Crystal; Space group; System; Functional; Ground-state Bader charge of C [e]
monoclinic HfO2; P21/c; C on O's site next to Ti on Hf's site, charge +2, on the O site with 3 Hf at 2.04 to 2.14 Å, atom: C with 2 O at 1.48 to 1.50 Å, 1 Ti at 1.98 Å and 2 Hf at 2.40 to 2.76 Å, part of the defect; DFT-r2SCAN; 0.15